First-principles data

- Hf3Sc5In (Imm2): r2SCAN+SOC N(E) within ~0.4 eV of EF 1.311 states/eV per atom
- monoclinic NiMg2N2 (C2/m, monoclinic), (001) biaxial strain, ε = -1.5%: r2SCAN+rVV10 N(E) within ~0.2 eV of EF 0.151 states/eV per atom, energy relative to the unstrained structure 4.510 meV/atom, average in-plane normal stress (+ tensile, − compressive) -4.197 GPa
- rhombohedral Ga3MoSc2 (R-3m, rhombohedral): DFT-r2SCAN mean atomic volume 17.5 Å3/atom
- monoclinic SnTi2Ca2SiO10 (C2, monoclinic), (010) biaxial strain, ε = +2.25%: PET-OMAD-S (machine-learned potential) (remark: without LO-TO splitting) ω_max(Γ) 889 1/cm
- tetragonal PtCoY2C (P4/mmm, tetragonal): DFT-PBEsol N(E) within ~0.4 eV of EF 0.487 states/eV per atom
- rhombohedral ZnCdMg2O4 (R-3m, rhombohedral), pressure: 15 GPa: PET-OMat-S (machine-learned potential) average κL at 300 K 11.20 W m⁻¹ K⁻¹, basal-plane (⊥ c) lattice thermal conductivity at T = 300 K 13.00 W m⁻¹ K⁻¹, lattice thermal conductivity in the c direction at 300 K 7.593 W m⁻¹ K⁻¹, directionally averaged lattice thermal conductivity at 300 K without isotope scattering 11.58 W m⁻¹ K⁻¹
- monoclinic AlZnSiN3 (P21, monoclinic): DFT-PBEsol formation energy -1.08 eV per atom
- FrRbSeS3 (Cm): SG4 formation energy -0.52 eV per atom